Si0.5Ge0.5(100), with OH on each dimer's Si and H on its Ge, on alternate sides of the row, recoil ejection of Si(OH) from the surface, kick along the outward normal to the group Si(OH) as a whole, which has 3 Si-Ge bonds to the surface and whose Si lies 2.10 Å below the highest atom, 1.22 nm² cell at 0 K, one trajectory after a recoil of 7.605 eV by r2SCAN molecular dynamics -> net restoring force F acting on the recoiling Si(OH) at 10.3 fs 3.53 eV/Å, net restoring force F acting on the recoiling Si(OH) at 19.3 fs 4.23 eV/Å, net restoring force F acting on the recoiling Si(OH) at 32.8 fs 2.05 eV/Å, net restoring force F acting on the recoiling Si(OH) at 47.8 fs 0.86 eV/Å, net restoring force F acting on the recoiling Si(OH) at 64.3 fs 1.01 eV/Å, net restoring force F acting on the recoiling Si(OH) at 83.8 fs 0.77 eV/Å